First-principles data

When orthorhombic Ag2GeTe3 in Imm2, No. 44 is calculated with PET-OMat-S (machine-learned potential), the shear modulus (Hill average) is 11.11 GPa, the Young's modulus (Hill average) is 30.46 GPa, the Poisson's ratio (Hill average) is 0.371, the longitudinal speed of sound in a polycrystal is 3.070 km/s, the transverse speed of sound in a polycrystal is 1.389 km/s and the elastic Debye temperature is 146.5 K.
When monoclinic ordered WGe0.5Si1.5 in Cm, No. 8 is calculated with PBEsol, the phonon-limited resistivity at 300 K is 13.8 μΩ cm.
We ran r2SCAN on tetragonal ordered ZrRhAs0.5P0.5 in P-4m2, No. 115 and found that its static dielectric constant is 21.1.
When In4GaAs5 in I-4 is calculated with PBEsol, the formation energy is -0.22 eV/atom.